Computed values

When Sn-site Si in LiNbO3-type ZnSnO3 (No. 161) (1-in-8 replacement) is calculated with HSE06 hybrid DFT, the calculated widest gap in the density of states around E_F is 3.115 eV and the calculated ε(lowest unoccupied) − ε(highest occupied) is 3.115 eV. Measurements on undoped ZnSnO3 (R3c) find a band gap of 3.4 eV.
We ran r2SCAN meta-GGA on a slab model of the (100) surface of Ag6 Pt5 (around 9 Å thick, {211} surface in the parent cubic setting) and found that its DOS near E_F (about ±0.2 eV) is 0.700 states/eV per atom.
When a slab model of the (010) surface of Ir1 Rh1 W1 (≈9-Å-thick layer, indices in the ordered crystal's lattice basis) is calculated with WC, the calculated bandgap is 0.00 eV.
When the (10-11) Pd4 W1 surface (No. 166) (4.8-Å-thick slab) is calculated with EAM (force field), the E_surf is 1.80 J/m^2.